Simulation summary

r2SCAN gives RhAl (CsCl prototype), Σ3 (112)[1-10] symmetric tilt grain boundary, Ni on Rh site (most stable site, one solute atom per 0.87 nm²) a shortest Ni-Al distance from the solute of 2.45 Å, a shortest Ni-Rh distance from the solute of 2.71 Å, a Bader charge of the Ni solute of -1.16 e and a Voronoi volume of the Ni solute of 13.3 Å³.